First-principles data

When an O atom (bonded to 1 In and 2 Ga; 3.91 Å from the defect) at an O vacancy holding one H (charge +1; as H on metal; the missing O was bonded to 2 In and 1 Ga; nearest metals Ga at 1.5 Å, In at 2.2 Å, In at 2.7 Å, Ga at 3.5 Å and Ga at 3.6 Å) in a-InGaZnO₄ model prepared by cooling at 270 K/ps is calculated with r²SCAN (remark: such values missed their lab check; a learned potential made the glass), the ¹⁷O quadrupolar coupling constant C_Q is 4.14 MHz and the quadrupolar asymmetry is 0.16.